Computed values

crystal; symmetry; method; remark; result
Sn2PtS4Se2; C2/m; r2SCAN+D3(BJ); -; "lattice constant a 13.06 Å; lattice constant b 3.684 Å; lattice constant c 8.846 Å; density 5.814 g/cm³; mean distance to the nearest neighbour 2.483 Å; β of the conventional cell 105.4 °"
hexagonal Mg-Au-Ga compound MgAu2Ga; P63/mmc; WC; doubtful: it includes the strain energy of another functional's geometry; energy of formation -0.45 eV per atom